{"compound": "VZr2SrN5", "space_group": "Pnma", "method": "r2SCAN", "D_calc [g/cm^3]": 5.86, "decomposition energy (negative if stable) [meV per atom]": -16, "cohesive energy per atom [eV atom⁻¹]": 6.20}
{"compound": "Mn4GaGe", "space_group": "P-6m2", "method": "r2SCAN", "net magnetization [μ_B/atom]": 0.00}
{"compound": "Rh2RuO6", "space_group": "P42/mnm", "system": "double counting: following, bands: pbesol, kelvin: 600", "method": "PBEsol+DMFT at 600 K, paramagnetic", "energy gap from paramagnetic DMFT [eV]": 0.0, "DMFT long-time local moment along one axis in the paramagnetic state, maximum over sites [μ_B]": 1.90, "maximum instantaneous local moment along a single axis (DMFT) [μ_B]": 2.38}
{"compound": "CoMnAsF", "space_group": "P21/c", "method": "r2SCAN+rVV10", "remark": "the magnetic order is undecided", "net magnetization [μ_B/atom]": 0.00}
{"compound": "CaBeC2O6", "space_group": "C2", "system": "(11-1) facet", "method": "r2SCAN", "specific surface energy [J m⁻²]": 0.73}
{"compound": "Zr2GaScNaN5", "space_group": "R3m", "method": "r2SCAN", "shear modulus of elasticity [GPa]": 98, "modulus of elasticity in tension [GPa]": 243}
{"compound": "RhSc2FeCu2O7", "space_group": "R3m", "method": "r2SCAN+U", "μ₀M (noncollinearity allowed) [T]": 0.00, "net magnetisation per magnetic atom with non-collinear spins allowed [μ_B]": 0.00}
{"compound": "CrNbRuSe6", "space_group": "P-1", "method": "r2SCAN+rVV10", "V/N [A^3/atom]": 21.2}